| Crystal | Symmetry | System | Functional | Remark | Surface energy [J/m²] |
|---|---|---|---|---|---|
| (110) MgTi2Zr3 surface | P4/mmm, no. 123 | 8.5 Å thin film | rMS-RPBEl | doubtful: it includes the strain energy of another functional's geometry | 1.53 |
| (010) BrCuI2 surface | P21/m, no. 11 | 11.9 Å thin film | r2SCAN | - | 0.34 |
| Sc4Au3Sn | R-3m | (10-10) surface, 5.6 Å film | PET-MAD-S 1.6 (machine-learned potential) | - | 1.20 |
| BaPtZn3 | I4mm | (100) surface, 4.4 Å film | LDA | doubtful: it includes the strain energy of another functional's geometry | 1.22 |
| (110) AsBiIn2 surface | I-42d, no. 122 | 4.6 Å thin film | PBEsol | - | 0.35 |
| (110) PtTa5W4 surface | P4/mmm, no. 123 | 6.9 Å thin film | PET-OMat-S (machine-learned potential) | - | 2.62 |
| (001) NiSi2Zr surface | Cmcm, no. 63 | 9.6 Å thin film | BEEF-vdW | doubtful: it includes the strain energy of another functional's geometry | 1.53 |
| (110) Ir3Sc2Y surface | P4/mmm, no. 123 | 9.2 Å thin film | r2SCAN | - | 1.80 |
| Ca3SeC3 | P-6m2 | (11-20) surface, 4.0 Å film | LDA | doubtful: it includes the strain energy of another functional's geometry | 0.74 |
| (110) CoGaGe surface | F-43m, no. 216 | 11.8 Å thin film | WC | doubtful: it includes the strain energy of another functional's geometry | 1.34 |
| SrNbIr | P4/nmm | (100) surface, 6.8 Å film | r2SCAN | - | 1.41 |
| (110) RhTa2Zr2 surface | I4/mmm, no. 139 | 9.4 Å thin film | HSE06 | doubtful: it includes the strain energy of another functional's geometry | 2.09 |
| Cs2SeCl6 | Fm-3m | (110) surface, 10.9 Å film | optB88-vdW | doubtful: it includes the strain energy of another functional's geometry | 0.26 |
| (110) Ba2GaSr surface | P4/mmm, no. 123 | 14.5 Å thin film | MS-PBEl | doubtful: it includes the strain energy of another functional's geometry | 0.37 |
| (11-20) C4Hf2SiZr surface | P3m1, no. 156 | 3.5 Å thin film | PET-OMat-S (machine-learned potential) | - | 1.42 |
| (100) Ag5Ga4 surface | I4/mmm, no. 139 | 9.9 Å thin film | r2SCAN | - | 0.75 |